Calculated properties

| Crystal | Case | Functional | Remark | Binding energy (positive if bound) relative to a free H atom and a free F atom (charge +2 before and after) [eV] | Binding energy (positive if bound) relative to a free H atom and a free F atom (Fermi level at the VBM of amorphous InGaZnO4) [eV] | Binding energy (positive if bound) relative to a free H atom and a free F atom (Fermi level at mid-gap of amorphous InGaZnO4) [eV] | Binding energy (positive if bound) relative to a free H atom and a free F atom (Fermi level at the CBM of amorphous InGaZnO4) [eV] |
|---|---|---|---|---|---|---|---|
| O-vacancy defect with both H and F introduced, close to the am-SiO2/am-InGaZnO4 interface in model 2 | 1.2 Å into the amorphous InGaZnO4 from interface 1 | HSE06 | one site in one model; the defect moves or rebonds away from this site; a nearby site is lower; a lower structure may be missing; not checked against measurements | 6.87 | 6.87 | 6.87 | 6.87 |